First-principles data

Calculations on TlAg₂RbSe₂ (P-3m1) with GAM (remark: without LO-TO splitting) yield a highest Γ-point phonon frequency of 114 cm⁻¹.
With GGA-PBEsol, we obtain for ScTiP2 (P4/mmm) (remark: without LO-TO splitting) a highest Γ-point phonon frequency of 420 cm⁻¹.
With r2SCAN+D3(BJ), we obtain for C11H15CuCl2N2O2 (P1) (at 4 GPa) (remark: without LO-TO splitting) a highest Γ-point phonon frequency of 3488 cm⁻¹.
Calculations on Cu4SrCS (P-6m2) with PET-MAD-S 1.6 (machine-learned potential) (remark: without LO-TO splitting) yield a highest Γ-point phonon frequency of 683 cm⁻¹.
With HSE, we obtain for Zn₃Au₄La (P4/mmm) (remark: without LO-TO splitting) a highest Γ-point phonon frequency of 191 cm⁻¹.
With MACE-MPA-0 (machine-learned potential), we obtain for Mn₂CaNP (Cmcm) (remark: without LO-TO splitting) a highest Γ-point phonon frequency of 563 cm⁻¹.
With SevenNet-0+D3(BJ) (machine-learned potential), we obtain for AlScIn₂O₆ (C2/m) (remark: without LO-TO splitting) a highest Γ-point phonon frequency of 677 cm⁻¹.
Calculations on In₃BN₄ (P-6m2) with PET-OMAD-S (machine-learned potential) (remark: without LO-TO splitting) yield a highest Γ-point phonon frequency of 841 cm⁻¹.